DFT results

Formula, Symmetry, Method, Theoretical E_g (freestanding monolayer) [eV]
BiI2LiPo, P63mc, optB86b-vdW, 1.16
1T'-TaTe2, -, r²SCAN+rVV10, 0.00
hexagonal Ge2Sb2Te5, P-3m1, r²SCAN+rVV10, 0.41
S3Ti, P21/m, vdW-DF-cx, 0.27
CI2Y2, R-3m, r²SCAN+rVV10, 0.83